Computed values

r2SCAN+rVV10 run on Sr3Sn2O7(100) (Cmcm)/zinc selenide (100) (F-43m) finished: work of separation = 1.02 J/m^2, shortest distance across the interface = 1.93 angstrom, dipole potential step across the interface = -2.53 eV
r2SCAN+rVV10 run on P-3m1 SnSe2(0001) on Fm-3m Ar(111) finished: work of separation = 0.150 J/m^2, shortest distance across the interface = 4.09 angstrom, dipole potential step across the interface = 0.0772 eV
r2SCAN+rVV10 run on strontium orthotitanate (110) (I4/mmm)/Ba2BiSbO6(10-14) (R-3), lattice match 2 finished: work of separation = 1.31 J/m^2, shortest distance across the interface = 1.93 angstrom, dipole potential step across the interface = -0.391 eV
r2SCAN+rVV10 run on P63/mmc Ti(0001) on Fm-3m Ni(111) finished: work of separation = 5.70 J/m^2, shortest distance across the interface = 2.30 angstrom
r2SCAN+rVV10 run on Im-3m W(110) on Fm-3m MgSe(100) (remark: this method failed a lab check: work of separation) finished: work of separation = 1.50 J/m^2
r2SCAN+rVV10 run on silver indium sulfide (101) (I-42d)/CuRhO2(01-12) (R-3m) finished: work of separation = 1.03 J/m^2, shortest distance across the interface = 2.19 angstrom, dipole potential step across the interface = 0.740 eV
r2SCAN+rVV10 run on InGaAs2(100) (P-4m2) [zincblende (110)]/Ba2PCl(10-14) (R-3m) finished: work of separation = 0.668 J/m^2, shortest distance across the interface = 2.58 angstrom, dipole potential step across the interface = 1.36 eV
r2SCAN+rVV10 run on hafnium nitride (100) (Fm-3m)/rubidium hexachlorotellurate (100) (Fm-3m) (remark: this method failed a lab check: work of separation) finished: work of separation = 0.505 J/m^2
r2SCAN+rVV10 run on InGaO3(10-10) (P63/mmc)/molybdenum diselenide (0001) (P63/mmc), lattice match 2 finished: work of separation = 0.436 J/m^2, shortest distance across the interface = 2.89 angstrom, dipole potential step across the interface = 0.657 eV
r2SCAN+rVV10 run on cobalt disilicide (111) (Fm-3m)/tantalum(110) (Im-3m) finished: work of separation = 4.35 J/m^2, shortest distance across the interface = 2.45 angstrom, contact potential difference = 0.252 eV
r2SCAN+rVV10 run on cesium hexachlorostannate (110) (Fm-3m)/copper gallium sulfide (110) (I-42d) finished: work of separation = 0.286 J/m^2, shortest distance across the interface = 2.48 angstrom, dipole potential step across the interface = -0.845 eV
r2SCAN+rVV10 run on Fm-3m Pd(100) on I41/amd TiO2(101), fit 3 (remark: this method failed a lab check: work of separation) finished: work of separation = 1.10 J/m^2
r2SCAN+rVV10 run on P63mc CdSe(10-10) on P43212 Y2Ge2O7(100) finished: work of separation = 1.04 J/m^2, shortest distance across the interface = 2.18 angstrom, dipole potential step across the interface = -0.0329 eV
r2SCAN+rVV10 run on SrBi2O4(100) (C2/m)/praseodymium aluminate (11-20) (R-3c) finished: work of separation = 0.450 J/m^2, shortest distance across the interface = 2.53 angstrom, dipole potential step across the interface = -1.03 eV
r2SCAN+rVV10 run on P63/mmc Ti2InN(0001) on P-62m SrP(10-10) (remark: this method failed a lab check: work of separation) finished: work of separation = 2.52 J/m^2
r2SCAN+rVV10 run on calcium fluoride (110) (Fm-3m)/strontium orthotitanate (001) (I4/mmm), lattice match 2 finished: work of separation = 0.624 J/m^2, shortest distance across the interface = 2.37 angstrom, dipole potential step across the interface = 0.771 eV
r2SCAN+rVV10 run on barium orthostannate (001) (I4/mmm)/barium titanate (110) (P4mm), lattice match 2 finished: work of separation = 0.616 J/m^2, shortest distance across the interface = 2.56 angstrom, dipole potential step across the interface = -1.27 eV
r2SCAN+rVV10 run on P4/mmm Ba2Nb5O9(001) on F-43m CdSe(110) (remark: this method failed a lab check: work of separation) finished: work of separation = 0.676 J/m^2
r2SCAN+rVV10 run on lanthanum oxysulfide (0001) (P-3m1)/germanium telluride (111) (Fm-3m) finished: work of separation = 0.754 J/m^2, shortest distance across the interface = 1.92 angstrom, dipole potential step across the interface = -1.70 eV
r2SCAN+rVV10 run on corundum-type indium oxide (11−20) covered by nickel(001) (remark: this method failed a lab check: a work of adhesion's change between two substrates) finished: work of separation = 2.30 J/m^2, work of adhesion (lesser of the work of separation and twice the metal surface energy) = 2.30 J/m^2, equilibrium wetting angle θeq = 102 degrees
r2SCAN+rVV10 run on C2/m Ga2O3(100) on C2/m Ga4GeO8(001) finished: work of separation = 1.51 J/m^2, shortest distance across the interface = 1.86 angstrom, dipole potential step across the interface = -1.22 eV
r2SCAN+rVV10 run on P-3m1 Sc2C(01-11) on Pnma Ru2Si(001) finished: work of separation = 3.27 J/m^2, shortest distance across the interface = 2.02 angstrom, contact potential difference = -1.55 eV
r2SCAN+rVV10 run on trichromium silicide (100) (Pm-3n)/tungsten(100) (Im-3m), lattice match 2 finished: work of separation = 6.48 J/m^2, shortest distance across the interface = 2.54 angstrom, contact potential difference = -0.392 eV
r2SCAN+rVV10 run on zinc oxide (0001)B (P63mc)/tungsten disulfide (0001) (P63/mmc), lattice match 2 finished: work of separation = 0.624 J/m^2, shortest distance across the interface = 2.63 angstrom, dipole potential step across the interface = 0.194 eV
r2SCAN+rVV10 run on P-62m SrP(10-10) on F-43m InP(110) finished: work of separation = 1.14 J/m^2, shortest distance across the interface = 2.29 angstrom, dipole potential step across the interface = -2.01 eV
r2SCAN+rVV10 run on PtAl(100) (P213)/indium niobate (11-1) (P2/c) (remark: this method failed a lab check: work of separation) finished: work of separation = 1.38 J/m^2
r2SCAN+rVV10 run on zinc diselenide (110) (Pa-3)/molybdenum ditelluride (0001) (P63/mmc) finished: work of separation = 0.313 J/m^2, shortest distance across the interface = 3.03 angstrom, dipole potential step across the interface = 0.337 eV
r2SCAN+rVV10 run on R-3m SrSn2As2(0001) on Pnnm CuSe2(010) finished: work of separation = 0.466 J/m^2, shortest distance across the interface = 3.10 angstrom, contact potential difference = -1.38 eV
r2SCAN+rVV10 run on Fm-3m NbN(100) on Fm-3m MnS(100) (remark: this method failed a lab check: work of separation) finished: work of separation = 1.25 J/m^2
r2SCAN+rVV10 run on Fm-3m Al(110) on Fm-3m Rb2S(110), fit 3 (remark: this method failed a lab check: work of separation) finished: work of separation = 0.765 J/m^2
r2SCAN+rVV10 run on tungsten(110) (Im-3m)/Ca3SiO(110) (Pnma), lattice match 3 (remark: this method failed a lab check: work of separation) finished: work of separation = 2.07 J/m^2
r2SCAN+rVV10 run on strontium germanate (100) (C2/c)/barium ditelluride (101) (I4/mcm), lattice match 2 finished: work of separation = 0.988 J/m^2, shortest distance across the interface = 2.59 angstrom, dipole potential step across the interface = -0.909 eV